CuCl surface with (110) orientation, ligand transfer Cl* + Htfac → tfac* + HCl (tfac = trifluoroacetylacetonate), which hands tfac to a top Cu atom (originally bonded to 3 Cl), A = 1.60 nm² per surface cell | ωB97M-V//r2SCAN+rVV10 (remark: not checked against measurements; the whole slab distorted, so it may not be the real surface) | reaction energy ΔE = E(separated products) − E(separated reactants), lowest-energy surface structure found: 0.70 eV
amorphous SiBCN network in which 8% of the atoms are hydrogen (simulation cell Si28B24N54C8H10), reaction B-C + HBr → B-Br + H-C of one molecule with one B-C bond, for a single B–C bond of 1.57 Å chosen as representative, the attacked B having 2 N and 1 C nearest neighbours and the leaving C having 2 B and 2 Si, at 108°, 113° and 114° to the bond | PBE0-D3(BJ) on r2SCAN+rVV10 geometries (remark: the same calculation in r2SCAN+rVV10 missed its lab check on reaction energies; the glass is a bond-switching model; this glass's gap and easiest reactions may be those of defects) | ΔrE relative to the infinitely separated molecule and glass, negative if exoergic: 1.28 eV
reaction Zr(CH3)2(a) + H(a) → Zr(CH3)(a) + CH4(a) on Al-terminated (110) D0₂₃-ZrAl3 | rev-vdW-DF2 (remark: this method puts whole depositions too far uphill) | reaction energy at infinite separation of the adsorbed species: 0.37 eV
*PH3 → *PH2 + *H on the Co/Si-terminated CoSi2(110) facet | optB88-vdW//rev-vdW-DF2 (remark: not checked against measurements) | reaction energy at infinite separation of the adsorbed species: 0.00 eV
*CH2CC → *CHCC + *H on the Hf/N-terminated HfN(100) facet | optB88-vdW//rev-vdW-DF2 (remark: not checked against measurements) | reaction energy at infinite separation of the adsorbed species: 0.28 eV
Al(C2H5)2F* dissociation to Al(C2H5)F* + C2H5* on Ni2Al3(10-11)-Al | RPBE//rev-vdW-DF2 (remark: this method puts whole depositions too far uphill) | reaction energy at infinite separation of the adsorbed species: -0.34 eV
splitting of CCCHC(O)CO* into co-products CCCHCO* and CO* on the (100) face of rhodium | optB88-vdW//rev-vdW-DF2 (remark: not checked against measurements) | reaction energy at infinite separation of the adsorbed species: -0.96 eV
amorphous-phase Al3O3N, reaction Al-O + HCl → Al-Cl + H-O of one molecule with one Al-O bond, cleavage of one typical 1.72 Å bond between the attacked Al (bonded to 3 O, 1 N) and O (bonded to 3 Al, at 109° and 144° to the cleaved bond) | rev-vdW-DF2 on r2SCAN+rVV10 geometries (remark: the same calculation in r2SCAN+rVV10 missed its lab check on reaction energies; a learned potential made the glass; other bonds change too; the search is unsure in glasses with a metal; the molecule falls apart with no barrier; the attacked bond doesn't fully break) | ΔrE relative to the infinitely separated molecule and glass, negative if exoergic: 2.82 eV
otherwise unpassivated GaN(10-10) surface, reaction GaCl2* → GaCl* + Cl* (decomposition of an adsorbed fragment; the group's Cl moves to a surface N atom that is two bonds from its site, and its Ga atom bonds to a surface Ga atom that is three or more bonds from its site) at two bonded surface atoms (Ga-H and N-GaCl2), lateral cell area of 1.32 nm² | r2SCAN+rVV10 (remark: not checked against measurements; the surface rearranged as it relaxed) | energy of reaction: 2.45 eV | reaction energy to the product at the most stable site found: -0.27 eV
NiAl(110) with 4.3 Br per nm² on its terrace, etch step *NiBr + *Br → NiBr2(g) (the Ni is an adatom, and takes Br from the terrace), 0.92 nm² cell | rev-vdW-DF2//r2SCAN+rVV10 (remark: not checked against measurements; the open-shell product is less sure) | E_rxn to the isolated products: 3.11 eV | desorption energy of the gaseous product from its lowest adsorbed form found: 3.27 eV
CH2CHCH2* → CH2CHCH* + H* on Al/Rh-terminated RhAl(110) with 4.0 preadsorbed Al(CH3) per nm², lateral cell area: 1.01 nm² | r2SCAN+rVV10//rev-vdW-DF2 (remark: not checked against measurements) | reaction energy at infinite separation of the adsorbed species: 0.53 eV
reaction Si2H6* → 2 SiH3* on Si-terminated IrSi(011) (axes b < a < c) precovered with 7.6 Si per nm², lateral cell area: 1.57 nm² | RPBE//rev-vdW-DF2 (remark: not checked against measurements) | reaction energy at infinite separation of the adsorbed species: -1.06 eV
the reaction NH3* → NH2* + H* on Ru/Si-terminated CsCl-type RuSi(110) precovered with 6.2 N per nm², 0.97 nm² cell | rev-vdW-DF2 (remark: not checked against measurements; the surface itself rearranges; an adsorbed state may be short-lived) | reaction energy at infinite separation of the adsorbed species: 0.61 eV
the reaction SiBr3* → SiBr2* + Br* on Sc/Si-terminated ScSi(010) (axes c < a < b) | RPBE//rev-vdW-DF2 (remark: not checked against measurements) | reaction energy at infinite separation of the adsorbed species: -1.31 eV
amorphous InGaZnO4 with 6.9 OH/nm², reaction O-H* + O-ZnEt* → (O)2Zn* + C2H6 (later ligand exchange; following O-H* + ZnEt2 → O-ZnEt* + C2H6; the grafted Zn is bonded to two O of the surface), lateral cell area of 1.16 nm² | rev-vdW-DF2//r2SCAN+rVV10 (remark: not checked against measurements; one patch of a glass that a learned potential made) | reaction energy to separated products at the most favourable site found: 0.62 eV
the reaction Rh(PF3)2* → Rh(PF3)* + PF3* on Si-terminated MnP-type RhSi(011) (axes b < a < c) precovered with 12.6 Si per nm², 1.58 nm² cell | optB88-vdW//rev-vdW-DF2 (remark: this method puts whole depositions too far uphill; the search may have missed a lower arrangement of the layer) | reaction energy at infinite separation of the adsorbed species: 0.01 eV
reaction of adsorbed Cp with adsorbed atomic O to form adsorbed cyclo[CCHCHCHCH] and adsorbed OH on Ir(100) | optB88-vdW//rev-vdW-DF2 (remark: not checked against measurements) | reaction energy at infinite separation of the adsorbed species: 0.56 eV
amorphous SiOₓ with x = 1.5 (modelled as Si44O66), reaction Si-Si + H2 → Si-H + H-Si of one molecule with one Si-Si bond, mean over 2 typical bonds | rev-vdW-DF2 on r2SCAN+rVV10 geometries (remark: the same calculation in r2SCAN+rVV10 missed its lab check on reaction energies; the glass is a bond-switching model) | ΔrE relative to the infinitely separated molecule and glass, negative if exoergic: 0.64 eV
CCCHC(C)O* → CHCC* + CCO* on the Al/Cu-terminated η2-CuAl(001) surface, indexed with b < c < a | optB88-vdW//rev-vdW-DF2 (remark: not checked against measurements; the surface itself rearranges) | reaction energy at infinite separation of the adsorbed species: 0.73 eV
H/Ge(001)-(2×1), H-covered everywhere but the reaction site, reaction CH3* + H* → CH4(g) (recombinative desorption) at neighbouring atoms of two dimers in one row (Ge-CH3 and Ge-H), lateral cell area of 2.56 nm² | HSE06-D3(BJ)//r2SCAN+rVV10 (remark: not checked against measurements) | energy of reaction to the separated products: 1.32 eV | surface reaction energy excluding product desorption: 1.12 eV | E_des of the gaseous product: 0.20 eV
amorphous SiO2 of low density, reaction Si-O + H2 → Si-H + H-O of one molecule with one Si-O bond, lowest found in a search over such bonds | r2SCAN on r2SCAN+rVV10 geometries (remark: the same calculation in r2SCAN+rVV10 missed its lab check on reaction energies; the glass is a bond-switching model) | ΔrE relative to the infinitely separated molecule and glass, negative if exoergic: 0.51 eV
the reaction HMe-amd* → Me-amd* + H* on Al/Ru-terminated RuAl(110), HMe-amd: N,N'-dimethylacetamidine, Me-amd: N,N'-dimethylacetamidinate | RPBE//rev-vdW-DF2 (remark: not checked against measurements) | reaction energy at infinite separation of the adsorbed species: -0.58 eV
H-terminated Si(100)-(2×1), one H per dimer atom, etch step (*Si)2(*SiH)Si(OH) + OH(g) → Si-O-Si, with the radical bridging the two atoms whose bond has parted (OH• breaking the Si-Si back bond), A = 1.18 nm² per surface cell | HSE06-D3(BJ)//r2SCAN+rVV10 (remark: not checked against measurements; the product isn't quite the equation's) | energy change of reaction from isolated reactants to product, best site found: -2.43 eV
splitting of adsorbed H2 into 2 adsorbed hydrogen atoms on the molybdenum (110) surface carrying 1.8 CH2CHCHCH2 species per square nanometer, lateral cell area: 1.12 nm² | RPBE//rev-vdW-DF2 (remark: not checked against measurements; the layer has a lower arrangement that the search missed) | reaction energy at infinite separation of the adsorbed species: -1.02 eV
Al(CH3) + H → Al + CH4 (all species adsorbed on Pt(111)) | RPBE//rev-vdW-DF2 (remark: this method puts whole depositions too far uphill) | reaction energy at infinite separation of the adsorbed species: 0.70 eV
dissociation of adsorbed CH3CH2I into adsorbed CH2CH2I and H on F-precovered Ru(0001) (11.8 F atoms per nm²), lateral cell area: 1.02 nm² | r2SCAN+rVV10//rev-vdW-DF2 (remark: not checked against measurements) | reaction energy at infinite separation of the adsorbed species: 1.67 eV
H2O* dissociation to OH* + H* over Si-terminated HfSi(210) (lattice constants b < c < a) | r2SCAN+rVV10//rev-vdW-DF2 (remark: not checked against measurements) | reaction energy at infinite separation of the adsorbed species: -0.48 eV
(100)-(2×1) Si0.5Ge0.5 with one F on each dimer atom, etch step (*Si)SiF3 + *Ge-F → *Si + *Ge + SiF4(g) (SiF4 leaving, with a neighbour's F; once the site has reacted with 2 F2), initial bond lengths of one Si at the site: Si–F 1.56, 1.59 and 1.60 Å, Si–Si 2.34 Å, 1.22 nm² surface cell | rev-vdW-DF2//r2SCAN+rVV10 (remark: not checked against measurements; one random arrangement of the alloy; the atom is taken from another neighbour than the equation's) | reaction energy to separated products at the most favourable site found: -0.24 eV
hydroxylated rutile-SnO2(110) carrying 4.7 terminal OH nm⁻² and 4.7 bridging OH nm⁻², reaction O-H* + SnCl2 → O-SnCl* + HCl (first ligand exchange), lateral cell area of 1.29 nm² | HSE06-D3(BJ)//r2SCAN+rVV10 (remark: not checked against measurements; sensitive to the slab's thickness) | reaction energy with both reactants and products at infinite separation: -0.16 eV | E(separated products, best site found) − E(separated reactants): -0.57 eV | E(adsorbed products) − E(separated reactants), before desorption: -0.70 eV | E_des of the gaseous product: 0.54 eV
SiOₓ (amorphous, x = 1.75, cell formula Si40O70), reaction Si-Si + HCl → Si-Cl + H-Si of one molecule with one Si-Si bond, arithmetic mean across 3 typical bonds | rev-vdW-DF2 on r2SCAN+rVV10 geometries (remark: the same calculation in r2SCAN+rVV10 missed its lab check on reaction energies; the glass is a bond-switching model; many such bonds gave no path) | ΔrE relative to the infinitely separated molecule and glass, negative if exoergic: 0.42 eV
bare tetragonal W2N(001), of the β-Mo2N type, etch step *W + *NH2 + HF(g) → *W-F + NH3(g) (HF turning NH2 into NH3; once the site has reacted with 2 HF), A = 1.46 nm² per surface cell | rev-vdW-DF2//r2SCAN+rVV10 (remark: not checked against measurements; its electronic state is in doubt; other bonds change too; the surface is metastable, as it has a lower form) | best-site net reaction energy including product desorption, relative to the separated reactants: 0.23 eV
Mo(NH3)(CO)4* dissociation to Mo(NH2)(CO)4* and H* on the Mo/N termination of β-Mo2N(001) | rev-vdW-DF2 (remark: this method puts whole depositions too far uphill; a ligand is bound by another atom than usual) | reaction energy at infinite separation of the adsorbed species: -0.56 eV